Crystal  Symmetry  Functional  Formation enthalpy [eV per atom]
TaGe2  I4/mmm  SCAN  -0.22